silicon ditelluride (space group No. 122); r2SCAN+rVV10; magnetic moment per atom 0.00 μB/atom
La3V4O12 (space group No. 131); DFT (r2SCAN); max. atomic moment 0.91 μ_B; saturation magnetization 0.00 T; magnitude of the spin polarization at the Fermi level 0.00 %; energy by which FM order is favored over the best competing order -28 meV per magnetic atom
LiPt2Al (10-1) (space group No. 4); DFT (r2SCAN); surface energy per unit area 1.21 J/m^2
copper molybdate (space group No. 109); a test of r2SCAN+U's magnetic order (no splitting calculated) (remark: not an altermagnet); HSE06 mean altermagnetic band splitting 0.000 eV
GaNbTe3 (space group Cmc21); r2SCAN+rVV10 (remark: the magnetic order is undecided); max. atomic moment 0.54 μ_B; saturation magnetization 0.04 T; energy by which FM order is favored over the best competing order 0.0 meV per magnetic atom
B4CN4 (space group No. 156); r2SCAN+rVV10; ΔEf -1.18 eV/atom
GaSb2 (space group No. 166); r2SCAN+rVV10; crystal density 5.66 g/cm3; decomposition energy ΔEd (compound minus competing phases) 220 meV atom⁻¹; cohesive energy 2.79 eV/atom; DOS at the Fermi level 0.20 per eV per atom
Ca4Ga5As (space group No. 6); DFT (r2SCAN); magnetic moment per atom 0.00 μB/atom
FeV(BO3)2 (space group No. 148), start: r²SCAN; DFT (r2SCAN); r2SCAN mean-field band gap underlying one-shot GW 0.34 eV
V3CP (space group Pnma), (101) surface; DFT (r2SCAN); surface energy per unit area 2.06 J/m^2
Ca(BrO3)2 (space group P-3); hybrid DFT (HSE06); calculated electronic band gap 6.14 eV
FeGaGe2 (space group No. 12); DFT (r2SCAN); shear modulus G 19 GPa; Young's modulus 53 GPa
β-Si3N4 (space group P63/m), N vacancy; the study of a defect (r2SCAN, against HSE06's band edges); mid-gap defect formation energy in the most favourable chemical-potential limit 3.55 eV
RbInGeCl6 (space group No. 2); DFT (r2SCAN); magnetic moment per atom 0.00 μB/atom
Hg4ThSe7 (space group No. 5); r2SCAN+rVV10; mean atomic volume 29.7 Å^3/atom
TaVCrB2 (space group No. 87); DFT (r2SCAN); magnetic moment per atom 0.04 μB/atom